Simulation summary

| crystal | symmetry | functional | magnetic moment on the manganese atom [μB] |
|---|---|---|---|
| LiTl2MnI6 | P-1 | r2SCAN+U+rVV10 | 4.39 |